Calculated properties

crystal; symmetry; case; theory; result
FeBa₃Sb₂O₆; #164; -; DFT-HSE06; largest local magnetic moment (spin contribution) 3.632 μB
Cr₃ZrHf₂N₆; #189; -; DFT-PBEsol; E_form -0.97 eV/atom
SnAg; #99; -; PET-MAD-S 1.6 (machine-learned potential); E_form 0.13 eV/atom
GaHg₂AgS₄; #121; -; DFT-PBEsol; "G_VRH 17.90 GPa; E_Hill 49.26 GPa; C11 81.11 GPa; C12 59.65 GPa; C13 58.89 GPa; C33 77.54 GPa"
In₄Sb₃PS₄; #8; -; PET-OMAD-S (machine-learned potential); bulk modulus 29 GPa
ZnHg₂PbTe₄; #160; -; DFT-r2SCAN; average volume per atom 36.3 Å³ per atom
Sn₂Rh₃Ba; #191; -2% biaxial strain parallel to (112̄0); DFT-r2SCAN; mean in-plane normal stress in the tension-positive convention -5.085 GPa
MoB; #141; at 10 GPa; DFT-PBEsol; average DOS within approximately ±0.2 eV of the Fermi level 0.315 states/eV per atom